Simulation summary

At the B2GP-PLYP-D3(BJ)//ωB97X-D3(BJ) level, the gas-phase dissociative ionization e⁻ + W(vinyl)F5 → W(vinyl)F4⁺ + F + 2 e⁻ (remark: not checked against measurements) shows a thermodynamic threshold energy at 0 K of 12.38 eV.